Simulation summary

- LiC (Immm), (100) surface, 5.4 Å film: DFT (r2SCAN) average nearest-neighbor distance 1.706 Å, extent of the slab's atomic coordinates along the surface normal 3.532 Å, minimum distance between any two atoms 1.250 Å
- ScIn2AlN4 (scandium indium aluminum nitride), film, in (010) orientation,, approximately 8 Å thick, indexed in the ordered unit cell, with P on the outermost N sites: DFT-PBEsol electron affinity χ 4.42 eV
- TaNbC2 (tantalum niobium carbide) (#166), (10-10) slab, film thickness 3.6 Å: DFT-PBEsol average nearest-neighbor distance 2.094 Å, extent of the slab's atomic coordinates along the surface normal 2.288 Å, minimum distance between any two atoms 2.069 Å
- Ge1 O8 Si1 Zr2 (#82): PET-MAD-S 1.6 (machine-learned potential) maximum zone-centre phonon frequency ω_max of the modelled cell 838.3 cm⁻¹, mixing energy relative to ZrGeO4 and ZrSiO4 in the I41/a structure 4.819 meV/atom